Zr<sub>2</sub>AuP (R-3m) by DFT (r2SCAN) => electronic density of states N(E<sub>F</sub>) with SO coupling 0.40 per eV per atom
PtAu<sub>2</sub>Sn<sub>4</sub> (C2/m) by DFT (r2SCAN) => electronic density of states N(E<sub>F</sub>) with SO coupling 0.34 per eV per atom
KNp<sub>2</sub>Cl<sub>8</sub> (P-1) by r2SCAN+rVV10 => electronic density of states N(E<sub>F</sub>) with SO coupling 0.55 per eV per atom
RhAuSb<sub>6</sub> (C2/m) by r2SCAN+rVV10 => electronic density of states N(E<sub>F</sub>) with SO coupling 0.50 per eV per atom
Y6Ni2Pt (Immm) by DFT (r2SCAN) => electronic density of states N(E<sub>F</sub>) with SO coupling 0.75 per eV per atom, cohesive energy E<sub>c</sub> including the spin-orbit interaction 4.78 eV per atom
Mn<sub>5</sub>AuS<sub>8</sub> (F-43m) by DFT (r2SCAN) => electronic density of states N(E<sub>F</sub>) with SO coupling 0.45 per eV per atom
Au<sub>2</sub>SnTe<sub>2</sub> (R-3m) by r2SCAN+rVV10 => electronic density of states N(E<sub>F</sub>) with SO coupling 0.03 per eV per atom
K4Pa3ZrTe8 (R-3m) by r2SCAN+rVV10 => electronic density of states N(E<sub>F</sub>) with SO coupling 0.57 per eV per atom
Mg<sub>2</sub>Au<sub>5</sub>Ga (I4/mmm) by DFT (r2SCAN) => electronic density of states N(E<sub>F</sub>) with SO coupling 0.26 per eV per atom
ZrAu<sub>2</sub>Zn<sub>6</sub> (C2/m) by DFT (r2SCAN) => electronic density of states N(E<sub>F</sub>) with SO coupling 0.31 per eV per atom
Pr<sub>2</sub>Sm<sub>3</sub>NpN<sub>6</sub> (C2/m) by DFT (r2SCAN) (remark: 4f levels left out) => electronic density of states N(E<sub>F</sub>) with SO coupling 0.17 per eV per atom
Rh<sub>2</sub>PtB<sub>2</sub> (Cc) by DFT (r2SCAN) => electronic density of states N(E<sub>F</sub>) with SO coupling 0.30 per eV per atom, cohesive energy E<sub>c</sub> including the spin-orbit interaction 5.91 eV per atom
Ba<sub>2</sub>IrNSe (P4/mmm) by r2SCAN+rVV10 => electronic density of states N(E<sub>F</sub>) with SO coupling 0.16 per eV per atom
CeAuGe (P6<sub>3</sub>/mmc) by DFT (r2SCAN) => electronic density of states N(E<sub>F</sub>) with SO coupling 0.19 per eV per atom
Zr<sub>3</sub>Au<sub>2</sub>Al<sub>4</sub> (C2/m) by DFT (r2SCAN) => electronic density of states N(E<sub>F</sub>) with SO coupling 0.46 per eV per atom
PdAu3In (Cmcm) by DFT (r2SCAN) => electronic density of states N(E<sub>F</sub>) with SO coupling 0.29 per eV per atom
La4ThP5 (I4/m) by r2SCAN+rVV10 => electronic density of states N(E<sub>F</sub>) with SO coupling 0.22 per eV per atom
BiGaCrO<sub>5</sub> (C2/c) by r2SCAN+U => electronic density of states N(E<sub>F</sub>) with SO coupling 0.17 per eV per atom
BaScOsO6 (P312) by DFT (r2SCAN) => electronic density of states N(E<sub>F</sub>) with SO coupling 0.36 per eV per atom
In2SnSb3 (Cc) by r2SCAN+rVV10 => electronic density of states N(E<sub>F</sub>) with SO coupling 0.34 per eV per atom
LaPdAuSn (P63mc) by DFT (r2SCAN) => electronic density of states N(E<sub>F</sub>) with SO coupling 0.80 per eV per atom
SrScPt<sub>2</sub>Zn (I-4m2) by DFT (r2SCAN) => electronic density of states N(E<sub>F</sub>) with SO coupling 0.45 per eV per atom
AgAu5Ga (P4/mmm) by DFT (r2SCAN) => electronic density of states N(E<sub>F</sub>) with SO coupling 0.30 per eV per atom
Sr<sub>3</sub>Co<sub>4</sub>Sn<sub>4</sub> (I-43m) by DFT (r2SCAN) => electronic density of states N(E<sub>F</sub>) with SO coupling 0.47 per eV per atom